Computed values

Crystal; Symmetry; Functional; Remark; Result
Nb7Ni6; R-3m; r2SCAN meta-GGA; -; mean Ni spin magnetic moment including the spin polarization it induces 0.21 Bohr magnetons
Na2Ti9O19; C2/m; r2SCAN meta-GGA; -; CBM effective mass 2.00 m0
intermetallic CaRu2Ga3; Cmcm; r2SCAN meta-GGA; -; "magnitude of the Ru quadrupole coupling constant 114 MHz; position of the highest-frequency peak in the ruthenium NQR spectrum 34.1 MHz"
BaPdAl3; Cmcm; r2SCAN meta-GGA; -; "interband ε2 at 3 eV 11; interband ε2 at 5 eV 5.2"
BiPtO3; P21/m; r²SCAN shifted to the HSE06 gap; -; "refractive index n along [010] at λ = 589 nm 3.18; index of refraction at 589 nm for light polarized 22° from the c-axis 3.21; real part of the refractive index at 589 nm with the electric field 40° off the a axis 3.25"
intermetallic La2IrAu3Al4; P-4m2; r2SCAN meta-GGA; -; bulk modulus B0 110 GPa
hafnium phosphide Hf3P; P4_2/n; r2SCAN meta-GGA; -; DOS at the Fermi level 0.54 per eV per atom
cesium lanthanum yttrium sulfide Cs4La3YS8; R-3m; r²SCAN+rVV10; -; "in-plane (ab) hole effective mass 1.2 m0; hole effective mass along [001] 2.7 m0"
intermetallic LaYPdAg; Amm2; r2SCAN meta-GGA; metallic, and in good metals electrons carry most of the heat; "Pugh ratio (K/G) 3.41; longitudinal sound velocity 3.62 km s⁻¹; transverse elastic wave velocity vt 1.66 km s⁻¹; average elastic wave velocity vm 1.87 km s⁻¹; Debye temperature θD 190 K; minimum phonon thermal conductivity 0.45 W/mK"
SrLaSbTe; R3m; HSE06 hybrid DFT; -; computed bandgap 0.91 eV
intermetallic NbRuRhGa; I-4m2; r2SCAN meta-GGA; -; "electric field gradient Vzz at Nb -0.38 ×10²¹ V/m²; electric field gradient asymmetry η at the niobium nucleus 0.00; magnitude of the Nb quadrupole coupling constant 2.97 MHz; position of the highest-frequency peak in the niobium NQR spectrum 0.495 MHz; electric field gradient Vzz at Ru 2.70 ×10²¹ V/m²; electric field gradient asymmetry η at the ruthenium nucleus 0.00"
ZnIn2Ga2; P4/mbm; r2SCAN meta-GGA; -; "shortest Zn–Ga distance 2.57 Å; shortest In–Ga distance 2.98 Å"
Ca2Al; Pnma; r2SCAN meta-GGA; -; "Drude plasma energy ħΩ_p 1.92 eV; root mean square (RMS) electron velocity on the Fermi surface 2.48 ×10⁵ m/s; ρλ 37.3 ×10⁻¹⁶ Ω m²; ωp,min 1.53 eV; largest intraband plasma frequency 2.11 eV; resistivity × MFP along the best axis 28.5 ×10⁻¹⁶ Ω m²"
intermetallic La6CoIn; C2/m; r2SCAN meta-GGA; -; volume per atom 33.0 Å³ per atom
barium palladium zinc arsenide Ba2Pd6ZnAs; C2/m; r2SCAN meta-GGA; -; "average atomic basin volume of barium from Bader analysis 26.5 Å3; average atomic basin volume of palladium from Bader analysis 21.8 Å3; average atomic basin volume of zinc from Bader analysis 15.6 Å3; average atomic basin volume of arsenic from Bader analysis 19.0 Å3"
intermetallic Co2Ni9Ga; P4/mmm; r2SCAN meta-GGA; -; "magnitude of the Ga quadrupole coupling constant 0.526 MHz; position of the highest-frequency peak in the gallium NQR spectrum 0.263 MHz"
Y6GaTe3Se2; C2/m; r²SCAN+rVV10; -; "Bader partial charge averaged over Y sites 1.67 e; Bader partial charge averaged over Ga sites -2.34 e; Bader partial charge averaged over Te sites -1.47 e; Bader partial charge averaged over Se sites -1.63 e"
Ni6Rh2Zn; C2/m; r2SCAN meta-GGA; metallic, and in good metals electrons carry most of the heat; "Pugh ratio (K/G) 2.33; longitudinal sound velocity 5.81 km s⁻¹; transverse elastic wave velocity vt 3.04 km s⁻¹; average elastic wave velocity vm 3.40 km s⁻¹; Debye temperature θD 447 K; minimum phonon thermal conductivity 1.3 W/mK"
Ba5GeSb2; Pnma; r²SCAN+rVV10; -; "density of states effective mass for electrons 1.4 m0; NC (300 K) 4e+19 cm⁻³; energy separation between the two lowest conduction bands 0.00 eV; effective mass (holes) 1.2 m0; DOS effective mass m*_DOS (holes) 1.9 m0; NV (300 K) 6.7e+19 cm⁻³"
calcium tin bromide CaSn2Br6; C2/m; r²SCAN+rVV10; -; bulk modulus B0 20 GPa
holmium digallide (HoGa2); P6/mmm; r2SCAN meta-GGA; -; "wavelength of the dip in reflectivity 440 nm; reflectivity at the dip wavelength 43 %"
SrCaAg2; P4/mmm; r2SCAN meta-GGA; -; "interband ε2 at 0.5 eV 18; interband ε2 at 0.75 eV 5.4; interband ε2 at 1 eV 3.4; interband ε2 at 1.25 eV 3.5; interband ε2 at 1.5 eV 4.8; interband ε2 at 2 eV 9.3"
calcium silver antimonide CaAg2Sb2; Cmcm; r2SCAN meta-GGA; -; "reflectance (λ = 450 nm) 37 %; reflectance (λ = 550 nm) 44 %; reflectance (λ = 633 nm) 54 %; reflectance (λ = 650 nm) 57 %"
Ca2TeS; R-3m; r²SCAN+SOC; -; "SOC-induced valence-band spin splitting 0.00 meV; valence-band linear Rashba/Dresselhaus spin-splitting coefficient 0.00 eV Å; spin-splitting energy ΔE (CB) 0.00 meV; spin-splitting coefficient αCB 0.00 eV Å"